{"formula": "Y15Bi4Mg5AsSe15", "sg": "#123", "xc": "r2SCAN+rVV10", "bandwidth of hyperbolic dispersion [eV]": 0.00, "chroma in the L*a*b* color space": 21, "lightness L*": 41, "a* (redness/greenness)": 9, "b*": -18, "lowest of the three principal plasma energies [eV]": 2.66}
{"formula": "Cu14Zn9Si3", "sg": "#160", "xc": "r2SCAN", "bandwidth of hyperbolic dispersion [eV]": 0.00, "chroma in the L*a*b* color space": 2, "lightness L*": 84, "a* (redness/greenness)": 2, "b*": 0.0, "lowest of the three principal plasma energies [eV]": 4.17}
{"formula": "Ca3LaTa4C2N6", "sg": "#166", "xc": "r2SCAN", "bandwidth of hyperbolic dispersion [eV]": 0.00, "chroma in the L*a*b* color space": 12, "lightness L*": 69, "a* (redness/greenness)": -3, "b*": 12, "lowest of the three principal plasma energies [eV]": 3.53}
{"formula": "TiNb2S9", "sg": "P21/m", "xc": "r2SCAN", "bandwidth of hyperbolic dispersion [eV]": 1.12, "chroma in the L*a*b* color space": 6, "lightness L*": 65, "a* (redness/greenness)": 3, "b*": 5, "lowest of the three principal plasma energies [eV]": 0.92}